DFT results

With r²SCAN+rVV10, we obtain for the reaction O-H* + MoOCl4 → O-MoOCl3* + HCl on α-cristobalite SiO2(101) with 4.9 single silanols per nm² (1.63 nm² cell) a qB(reacting O, TS) from Bader charge analysis of -1.39 e, a qB(reacting H, TS) from Bader charge analysis of 0.53 e, a qB(reacting Mo, TS) from Bader charge analysis of 2.49 e and a qB(reacting Cl, TS) from Bader charge analysis of -0.59 e.

Calculations on an O atom (bonded to 2 In and 1 Ga; 3.37 Å from the defect) at interstitial H (charge +1; as a hydroxyl; nearest metals In at 2.5 Å, Zn at 2.6 Å, In at 2.6 Å, Zn at 2.7 Å and Ga at 2.9 Å) in amorphous InGaZnO4 of low density (5.53 g/cm³) with r2SCAN (remark: not checked against measurements; a learned potential made the glass; includes a lasting rearrangement of the glass; without the cell's charged background, about 0.2 eV higher per unit of positive charge; with the core hole its sign may differ) yield an initial-state contribution to the O 1s binding energy shift from the average over O atoms in the defect-free film of -0.25 eV and an initial-state contribution to the O 1s binding energy shift, referenced to the same atom with no defect present of -0.17 eV.